Simulation summary

Formula & Symmetry & Case & Theory & Remark & Result \\
\hline
diamond cubic Si & Fd-3m & ($\mathrm{C_{i}}$–$\mathrm{Al_{Si}}$) defect complex, q = 0, S = 1/2, approximately C_2v symmetry & PBEsol on HSE06 geometries & - & net unpaired spin on all aluminum atoms combined 0.01 electrons; net unpaired spin on all carbon atoms combined 0.39 electrons; net unpaired spin on all silicon atoms combined 0.60 electrons \\
corundum (Al$_2$O$_3$) & - & $\mathrm{Mg_{Al}}$ center, defect charge 0, electron spin 1/2, point symmetry ~C1 & PBEsol on HSE06 geometries & - & net unpaired spin on all aluminum atoms combined -0.01 electrons; net unpaired spin on all magnesium atoms combined 0.00 electrons; net unpaired spin on all oxygen atoms combined 1.00 electrons \\
wurtzite AlN & P6$_3$mc & $\mathrm{O_{N}}$ center, net charge 0, electron spin 1/2, roughly Cs local symmetry & PBEsol on HSE06 geometries & this charge is never the stable one & net unpaired spin on all aluminum atoms combined 0.57 electrons; net unpaired spin on all nitrogen atoms combined 0.34 electrons; net unpaired spin on all oxygen atoms combined 0.10 electrons \\